DFT results

crystal  symmetry  functional  mean atomic volume [A^3/atom]
ScGeSi  Cmcm  r2SCAN  17.7